First-principles data

MS2 gives VNbO4 (I-4m2) (spins ferromagnetic) a cell volume per atom of 12.2 Å³ per atom.